* monoclinic Co3NiRh2 (space group C2/m, no. 12): DFT-r2SCAN N(E) within ~0.2 eV of EF 0.864 states/eV per atom, spin polarisation near the Fermi level -58.82 %, maximum atom-resolved spin moment 2.088 μ_B
* orthorhombic SbSc3Te2 (space group Immm, no. 71): DFT-HSE06 N(E) within ~0.2 eV of EF 0.485 states/eV per atom
* tetragonal CuPtW (space group I4mm, no. 107): r2SCAN+rVV10 product of resistivity and electron mean free path along the c direction 17.60 10⁻¹⁶ Ω m²
* B8As7P (space group P3m1): DFT-PBEsol (remark: doubtful) mean high-frequency relative permittivity 9.698, mean phonon thermal conductivity κph at a temperature of 300 K 313.6 W/m·K, lattice contribution to the thermal conductivity normal to the c axis at 300 K 320.3 W/m·K, lattice thermal conductivity parallel to c (300 K) 300.1 W/m·K, Tr(κL)/3 at 300 K with zero isotopic mass variance 331.9 W/m·K, directionally averaged long-wavelength refractive index 3.114
* tetragonal AgAu2In (space group P4/mmm, no. 123): DFT-HSE06 N(E) within ~0.2 eV of EF 0.287 states/eV per atom, mean Fermi velocity ⟨vF⟩ 13.01 10⁵ m/s
* orthorhombic K2Li2Se4Ti (space group C222, no. 21), shear strain of +1.5% between the [100] and [001] directions: MS-PBEl (remark: doubtful: the cell isn't fully relaxed) computed electronic band gap 2.19 eV
* rhombohedral AlCo3Zr2 (space group R-3m, no. 166): vdW-DF-cx volume 14.0 A^3/atom
* trigonal Br6LiRbTe (space group P312, no. 149): DFT-PBEsol lowest optical phonon frequency at Γ (imaginary shown as negative) 27.28 cm-1, mean high-frequency relative permittivity 3.713, directionally averaged long-wavelength refractive index 1.927, extraordinary minus ordinary refractive index -0.233
* orthorhombic BaCdO2 (space group Pnma, no. 62): r2SCAN+D4 static dielectric constant ε0 17.0
* tetragonal KLiTe2Zn (space group I-4m2, no. 119): PET-OMAD-S (machine-learned potential) elastic stiffness c44 6.34 GPa, VRH Poisson's ratio 0.293, polycrystalline longitudinal sound velocity 2.890 km s⁻¹, polycrystalline transverse sound velocity 1.563 km s⁻¹, elastic Debye temperature θD 171.9 K
* monoclinic Be2BiP3Sn2 (space group C2, no. 5): DFT-HSE06 average distance from the Bi site to its 2 nearest neighbors 2.492 Å
* tetragonal Ag2BeGeSe4 (space group I-42m, no. 121): r2SCAN+rVV10 heat of formation -0.34 eV atom⁻¹
* K2TlPO4 (space group Imm2): AM05 mean high-frequency relative permittivity 3.171, directionally averaged long-wavelength refractive index 1.781
* Mg6ZrS8 (space group Fm-3m): PBE0 computed electronic band gap 3.70 eV
* trigonal BeCd2Se3 (space group P3m1, no. 156): PET-OMAD-S (machine-learned potential) heat of formation -0.55 eV atom⁻¹
* Cs2Pb2STe2 (space group C2/m): vdW-DF3-opt2 volume 42.6 A^3/atom
* cubic AuMoZr2 (space group Fm-3m, no. 225): DFT (LDA) lowest optical phonon frequency at Γ (imaginary shown as negative) 128.3 cm-1
* Ge8SiC (space group Imm2), -3.6% biaxial strain in the (001) plane, other dimensions held: DFT-r2SCAN computed electronic band gap 0.00 eV
* tetragonal Al2HgSe4 (space group P-42m, no. 111): DFT-HSE06 volumetric mass density 5.189 g/cm3, mean nearest-neighbour distance 2.450 Å, lattice parameter along the a axis 5.495 Å, c lattice constant 6.045 Å, average distance from the Al site to its 4 nearest neighbors 2.416 Å [expt.: Al2HgSe4 (spinel, Fd-3m): density 6.06 g/cm³ (metastable high-pressure phase, X-ray density)]
* triclinic MnMoTa8 (space group P-1, no. 2): r2SCAN+SOC volume 17.0 A^3/atom
* triclinic AgCuGeHgS3Te (space group P1, no. 1): DFT-HSE06 computed electronic band gap 0.86 eV
* orthorhombic ordered W0.75Mo0.25C (space group Amm2, no. 38): DFT-PBEsol lowest optical phonon frequency at Γ (imaginary shown as negative) 173.4 cm-1, electron-phonon coupling constant λ 0.158, electron MFP at 300 K 23.57 nm
* ZrRhSb (space group F-43m): B1WC computed electronic band gap 1.89 eV
* tetragonal Na2O2Zn (space group I4/mmm, no. 139): EV93 electron effective mass 0.55 m0
* rhombohedral O3Sc2 (space group R-3, no. 148): DFT-HSE06 computed direct gap Eg,dir 5.960 eV [expt.: O3Sc2 (bixbyite, Ia-3): band gap 6.3 eV]
* WMoRuNi (space group Pmmm): PET-OMat-S (machine-learned potential) VRH shear modulus G 115.3 GPa, isotropic Young's modulus in the Voigt–Reuss–Hill (VRH) scheme 302.2 GPa, VRH Poisson's ratio 0.310, polycrystalline longitudinal sound velocity 5.679 km s⁻¹, polycrystalline transverse sound velocity 2.979 km s⁻¹, elastic Debye temperature θD 411.2 K
* trigonal Ba2Bi2Ca (space group P-3m1, no. 164): WC (remark: doubtful: it includes the strain energy of another functional's geometry) energy of mixing ΔE_mix (reference states: Ba3Bi2 and Ca3Bi2, both in space group P-3m1) 51.6 meV per atom
* AlB2-type ZrB2 (space group P6/mmm), +0.5% biaxial strain in the (10-10) plane: DFT-PBEsol N(E) within ~0.2 eV of EF 0.102 states/eV per atom, strain energy 0.971 meV per atom, ⟨σ∥⟩ (tension positive) 3.050 GPa
* tetragonal HfIn6Sc4Ti (space group I4/mmm, no. 139): DFT-r2SCAN (remark: doubtful: two programs disagree under PBEsol) N(E) within ~0.4 eV of EF 0.580 states/eV per atom
* Li2PtO3 (space group C2/m), +1.5% uniaxial strain along [100]: DFT-r2SCAN strain energy 1.144 meV per atom, uniaxial tensile stress (negative in compression) 2.635 GPa
* hexagonal AgAsBe (space group P63/mmc, no. 194): AM05 heat of formation 0.13 eV atom⁻¹
* tetragonal Ag3PY (space group P4mm, no. 99): PBEsol+SOC (remark: doubtful: it includes the strain energy of another functional's geometry) heat of formation -0.39 eV atom⁻¹